Computed values

zinc-blende GaAs (space group F-43m), +1% isotropic strain within the (110) plane by PBE+D3 => lowest optical phonon frequency at Γ (imaginary shown as negative) 252.1 1/cm
ZrHf2Nb2N5 (space group R3m) by PET-OMAD-S (machine-learned potential) => lowest optical phonon frequency at Γ (imaginary shown as negative) 93.13 1/cm
ordered CdS₀.₄Se₀.₄Te₀.₂ (space group I-4m2) by PET-OMAD-S+D3(BJ) (machine-learned potential) => lowest optical phonon frequency at Γ (imaginary shown as negative) 27.06 1/cm
Li2TaNbO6 (space group Pmm2) by SevenNet-l3i5 (machine-learned potential) => lowest optical phonon frequency at Γ (imaginary shown as negative) -155.4 1/cm
ScGaN2 (space group P4/mmm) by SevenNet-0 (machine-learned potential) => lowest optical phonon frequency at Γ (imaginary shown as negative) 131.9 1/cm
La₂FeCoSi₂ (space group P-4m2) by PET-OMat-S (machine-learned potential) => lowest optical phonon frequency at Γ (imaginary shown as negative) 97.06 1/cm
YAlN₂ (space group P4/mmm), in the ScAlN₂ lattice by SCAN => lowest optical phonon frequency at Γ (imaginary shown as negative) -379.3 1/cm
Y₄P₃F₃ (space group P2/m) by SevenNet-0 (machine-learned potential) => lowest optical phonon frequency at Γ (imaginary shown as negative) -50.51 1/cm